Crystal; Symmetry; System; Functional; Remark; Perpendicular strain ε⊥ along the (001) normal [%]
La4Ni3O10; I4/mmm; +0.8% biaxial strain in the (001) plane; DFT-PBEsol; -; -0.785
CaMnF4; I4/mcm; -2.4% biaxial strain in the (001) plane; DFT-PBE; -; 1.172
macedonite (PbTiO3); -; -1.6% biaxial strain in the (001) plane; DFT-PBEsol; -; 5.835
CuInPCl; I212121; +1% biaxial strain in the (001) plane; DFT-PBEsol; doubtful; -1.514